Simulation summary

MgCuO2 (Pmn21, no. 31) by SevenNet-0 (machine-learned potential) -> softest optical mode frequency at q = 0 (negative if unstable) 65.95 cm⁻¹
Sr2ScNbO6 (P4/mmm) by SevenNet-0 (machine-learned potential) -> softest optical mode frequency at q = 0 (negative if unstable) -145.7 cm⁻¹
Pd3TeSe5 (P31m, no. 157) by PET-MAD-S 1.6 (machine-learned potential) -> softest optical mode frequency at q = 0 (negative if unstable) 72.63 cm⁻¹
Hf3Si3N8 (C2) by PET-OMat-S (machine-learned potential) -> softest optical mode frequency at q = 0 (negative if unstable) 51.07 cm⁻¹
C15 TaV2 (Fd-3m, no. 227), under uniaxial strain of +2% in the [001] direction by MACE-MPA-0 (machine-learned potential) -> softest optical mode frequency at q = 0 (negative if unstable) 127.4 cm⁻¹
BiSbSeTe2 (R3m, no. 160) by PET-OMat-S+D3(BJ) (machine-learned potential) -> softest optical mode frequency at q = 0 (negative if unstable) 46.07 cm⁻¹
CsPbBrCl2 perovskite (P4/mmm, no. 123) by DFT-PBEsol -> softest optical mode frequency at q = 0 (negative if unstable) -33.62 cm⁻¹
In6SbAs2P3 (P31m), +2% biaxial strain in the (0001) plane by DFT (r2SCAN) -> softest optical mode frequency at q = 0 (negative if unstable) 44.93 cm⁻¹
WMo2 (P-3m1), +3% uniaxial strain along [0001], other dimensions held by DFT-PBEsol -> softest optical mode frequency at q = 0 (negative if unstable) 177.8 cm⁻¹
ScYN2 (I41/amd) by MACE-MPA-0 (machine-learned potential) -> softest optical mode frequency at q = 0 (negative if unstable) 73.87 cm⁻¹
MgFeGe (P-62m, no. 189) by SevenNet-0 (machine-learned potential) -> softest optical mode frequency at q = 0 (negative if unstable) 100.9 cm⁻¹
TaN (P63/mmc, no. 194) by DFT (r2SCAN) -> softest optical mode frequency at q = 0 (negative if unstable) 121.1 cm⁻¹
NaYAsBr (R3m, no. 160), ε_biax = +2% in the (0001) plane, all other strains zero by PET-OMAD-S (machine-learned potential) -> softest optical mode frequency at q = 0 (negative if unstable) 67.23 cm⁻¹
ordered PbSe0.125Te0.875 (C2/m, no. 12) by PET-MAD-S 1.6 (machine-learned potential) -> softest optical mode frequency at q = 0 (negative if unstable) 22.06 cm⁻¹
Ta4Ge3C (P-43m, no. 215) by DFT-PBEsol -> softest optical mode frequency at q = 0 (negative if unstable) -69.36 cm⁻¹
MnFeCoSn (F-43m, no. 216) by PET-OMat-S (machine-learned potential) -> softest optical mode frequency at q = 0 (negative if unstable) 199.9 cm⁻¹
PbSnO3 (Amm2, no. 38), (010) plane strained biaxially by +0.75% by PET-MAD-S 1.6 (machine-learned potential) -> softest optical mode frequency at q = 0 (negative if unstable) -63.14 cm⁻¹
GaP (P63mc, no. 186), at the lattice parameters of InP by PET-MAD-S 1.6+D3(BJ) (machine-learned potential) -> softest optical mode frequency at q = 0 (negative if unstable) 87.75 cm⁻¹
L10 PtZn, (001) plane strained biaxially by -1.2% by MACE-MPA-0 (machine-learned potential) -> softest optical mode frequency at q = 0 (negative if unstable) 136.0 cm⁻¹
yuanjiangite (AuSn), +4.5% shear deformation between [0001] and [11-20] by PET-OMat-S (machine-learned potential) -> softest optical mode frequency at q = 0 (negative if unstable) 43.26 cm⁻¹
FeAl (Pm-3m), -1% uniaxial strain along [001] by DFT-PBEsol -> softest optical mode frequency at q = 0 (negative if unstable) 360.0 cm⁻¹
PbPtS4 (P-3m1, no. 164) by r2SCAN+rVV10 (remark: doubtful: it relaxed to a cell whose proportions differ from the given one's by over 8%) -> softest optical mode frequency at q = 0 (negative if unstable) 26.55 cm⁻¹
BAlPSb (Pmm2, no. 25) by DFT-PBE -> softest optical mode frequency at q = 0 (negative if unstable) 116.7 cm⁻¹
Co2PBr (P-6m2, no. 187), (0001) plane strained biaxially by -0.5% by DFT-PBE -> softest optical mode frequency at q = 0 (negative if unstable) 34.55 cm⁻¹